Simulation summary

At the TASK on r²SCAN geometries level, SiGe (F-43m) with Be on 3.12% of the Ge sites (7.3×10²⁰ cm⁻³) (ordered alloy, periodic array of neutral dopants, at the undoped r2SCAN lattice, no spin-orbit coupling) (remark: not checked against measurements) shows a number of mobile holes per impurity atom of 2. At the rev-vdW-DF2 level, the band of the antisymmetric Mo-O stretch of O bonded to Hf and Mo (one mode per cell) at the reacting site after the step O-H* + MoO2Cl2 → O-MoO2Cl* + HCl on amorphous HfO2 surface carrying 6.7 × 10¹⁴ OH/cm² (1.2 nm² surface cell) (remark: not checked against measurements; one small patch, and a learned potential made the glass; the product may have lower forms) shows an integrated IR absorption intensity per cell, polarised along the surface normal of 12 km/mol. At the r²SCAN on r²SCAN+rVV10 geometries level, intact adsorbed hexafluoroacetylacetone (enol) on NH-terminated TiN(111) (1 ML of NH on the sites of the next N layer) (surface coverage 1.08 nm⁻²) (remark: an idealized termination; a bond of the surface opens) shows a work function Φ of the adsorbate/substrate system of 4.61 eV. According to HSE06 on r²SCAN geometries, a Ga atom (bonded to 6 O at 1.93 to 2.30 Å) in amorphous In-Ga oxide (In:Ga = 2:1) (defect-free, quenched sample 8) (remark: such values missed their lab check; a learned potential made the glass) has a ⁷¹Ga quadrupolar coupling constant C_Q of 21.3 MHz.